Computed values

Formula & Space group & Functional & Formation energy [eV per atom] \\
\hline
W$_{2}$IrPt & No. 25 & PBEsol & -0.31 \\